Computed values

CdAg$_3$Na$_8$ [P422] was studied in r2SCAN+rVV10, where its computed band gap equals 0.0 eV.
NbTaZnO$_6$ [C2/m] was studied in r2SCAN0, where its computed band gap equals 5.4 eV.
Nb$_2$SrSe$_4$ [Pbcn] was studied in r2SCAN+rVV10, where its computed band gap equals 0.8 eV.
MoMg$_2$CaO$_6$ [R3] was studied in HSE06 hybrid DFT, where its computed band gap equals 3.9 eV.
Within HSE06 hybrid DFT, Sc$_3$SiSe$_2$ [C2/c] is found to have a computed band gap of 0.0 eV.
Within r2SCAN+rVV10, Al$_7$NaGe [P4/nmm] is found to have a computed band gap of 0.0 eV.
rhodium orthophosphate [Pnma] was studied in r2SCAN meta-GGA, where its computed band gap equals 1.3 eV.
Within r2SCAN meta-GGA, Al2SiO4F2 [Pnma] is found to have a computed band gap of 6.9 eV.